Calculated properties

- VSe2 (Pa-3): r²SCAN+rVV10 ρ$_{calc}$ 5.76 g/cm³, E$_{coh}$ 4.27 eV atom⁻¹
- Na2Cd2OTe2 (C2/m): DFT-r2SCAN ρ$_{calc}$ 5.03 g/cm³, formation energy with respect to competing phases 96 meV/atom, E$_{coh}$ 2.58 eV atom⁻¹
- orthorhombic Sr$_2$Sc$_2$O$_5$ (Immm, orthorhombic): DFT-r2SCAN ρ$_{calc}$ 4.71 g/cm³, E$_{coh}$ 6.22 eV atom⁻¹
- Co3In3P4 (Fm-3m): r²SCAN+rVV10 ρ$_{calc}$ 6.65 g/cm³, formation energy with respect to competing phases 264 meV/atom, E$_{coh}$ 3.83 eV atom⁻¹, DOS at the Fermi level 0.32 per eV per atom
- monoclinic MnO (P2$_1$/c, monoclinic): r²SCAN+U ρ$_{calc}$ 4.23 g/cm³; vs measured: MnO (Fm-3m): density = 5.39 g/cm³ (single crystal, 298 K)
- AgPtSe2 (C2/m): r²SCAN+rVV10 ρ$_{calc}$ 9.44 g/cm³, formation energy with respect to competing phases 119 meV/atom, E$_{coh}$ 3.89 eV atom⁻¹, DOS at the Fermi level 0.17 per eV per atom
- hexagonal VS (P6$_3$/mmc, hexagonal): DFT-r2SCAN ρ$_{calc}$ 4.39 g/cm³, formation energy with respect to competing phases -103 meV/atom, E$_{coh}$ 5.12 eV atom⁻¹; vs measured: density = 4.89 g/cm³ (hexagonal, theoretical density)
- trigonal Ru$_{35}$BeO$_2$ (P3m1, trigonal): DFT-r2SCAN ρ$_{calc}$ 12.01 g/cm³, formation energy with respect to competing phases 31 meV/atom, E$_{coh}$ 6.22 eV atom⁻¹, DOS at the Fermi level 0.75 per eV per atom
- tetragonal Co$_4$Ni$_3$Pd (P4/mmm, tetragonal): DFT-r2SCAN ρ$_{calc}$ 9.54 g/cm³, formation energy with respect to competing phases 47 meV/atom, E$_{coh}$ 4.60 eV atom⁻¹, DOS at the Fermi level 0.64 per eV per atom
- orthorhombic HfO$_2$ (Pmn2$_1$, orthorhombic), spin polarization neglected: DFT-r2SCAN ρ$_{calc}$ 10.45 g/cm³, E$_{coh}$ 7.78 eV atom⁻¹; vs measured: HfO2 (phase not stated): cohesive energy = 7.815 eV per atom (heats of formation); HfO2 (tetragonal, P42/nmc): density = 10.01 g/cm³ (theoretical density)
- CrFe3As3 (C2/m): r²SCAN+rVV10 ρ$_{calc}$ 7.23 g/cm³, formation energy with respect to competing phases 97 meV/atom, E$_{coh}$ 4.06 eV atom⁻¹, DOS at the Fermi level 0.48 per eV per atom
- V5SiO8 (F-43m): r²SCAN+U ρ$_{calc}$ 4.69 g/cm³, formation energy with respect to competing phases 15 meV/atom
- SrIr2O5 (P-1): DFT-r2SCAN ρ$_{calc}$ 8.09 g/cm³, formation energy with respect to competing phases 63 meV/atom, E$_{coh}$ 5.23 eV atom⁻¹
- triclinic Cr$_2$Sn$_2$S$_5$ (P$\bar{1}$, triclinic): r²SCAN+rVV10 ρ$_{calc}$ 4.35 g/cm³, formation energy with respect to competing phases 57 meV/atom, E$_{coh}$ 4.08 eV atom⁻¹, DOS at the Fermi level 0.07 per eV per atom
- orthorhombic HfMoMn (Imma, orthorhombic): DFT-r2SCAN ρ$_{calc}$ 11.06 g/cm³, E$_{coh}$ 5.21 eV atom⁻¹, DOS at the Fermi level 0.608 per eV per atom
- cubic ZnGeAs$_2$ (F$\bar{4}$3m, cubic): r²SCAN+rVV10 ρ$_{calc}$ 5.31 g/cm³, formation energy with respect to competing phases 83 meV/atom, E$_{coh}$ 3.10 eV atom⁻¹, DOS at the Fermi level 0.19 per eV per atom; vs measured: ZnGeAs2 (chalcopyrite, I-42d): density = 5.32 g/cm³